DFT results

| crystal | space group | case | method | remark | D(E) averaged from about 0.4 eV below to about 0.4 eV above EF [states/eV per atom] |
|---|---|---|---|---|---|
| orthorhombic ordered WGe₀.₂₅Si₁.₇₅ | #38 | - | LDA | - | 0.143 |
| Hf2S2SeTe | P3m1 | - | LDA | doubtful: the average over energy may be far from the value at the Fermi level itself, and can even change the other way | 0.217 |
| hexagonal quicksilver | #191 | neutral vacancy (VHg) (14-fold site), periodic cell with 27 atoms | LDA | - | 0.265 |
| trigonal Al1 Ga2 N2 P1 | #156 | Ge-for-Ga substitution (GeGa) (next to 4 N), dopant: Ge, 25% | PBE+D3(BJ) | - | 0.121 |
| NiCuAl2 | P4/mmm | Ga substituting for Al, 12.5% Ga | WC | - | 0.249 |
| trigonal Al3 Co1 Ir2 | #164 | - | GGA-PBEsol | doubtful | 0.339 |
| alpha-tungsten silicide | - | Nb-for-W substitution (NbW), 1-in-9 doping, with -0.5% equibiaxial strain parallel to (001) | GGA-PBEsol | - | 0.173 |
| monoclinic Pt3 S2 Se4 | #12 | - | PBE+D3(BJ) | doubtful: the average over energy may be far from the value at the Fermi level itself, and can even change the other way | 0.221 |